DFT results

1. TaV5C4 (C2/m): r²SCAN density ρ 7.43 g cm⁻³, formation energy ΔEcp relative to the most competing phases 111 meV per atom, cohesive energy Ec 6.71 eV per atom, density of states at the Fermi energy 0.51 per eV per atom
2. CuHgSe2 (I-42d): r²SCAN density ρ 7.22 g cm⁻³, formation energy ΔEcp relative to the most competing phases 34 meV per atom, cohesive energy Ec 2.55 eV per atom, density of states at the Fermi energy 0.69 per eV per atom